First-principles data

## Si at the Σ7 (321)[-111] symmetric tilt grain boundary in fcc Ir, one solute atom per 0.83 nm²
PBEsol results
remark: the same calculation in r2SCAN missed its lab check
segregation energy from a substitutional site in bulk Ir (negative if bound) (most stable site): -0.96 eV